HfO2 (P42/nmc) by PBE+U -> calculated band gap 4.68 eV [observed: HfO2 (monoclinic, P21/c): band gap = 5.7 eV]
2H-SiC, -1.2% biaxial strain in the (10-10) plane by PBE -> calculated band gap 2.23 eV [observed: unstrained SiC (2H, P63mc): band gap = 3.33 eV (indirect)]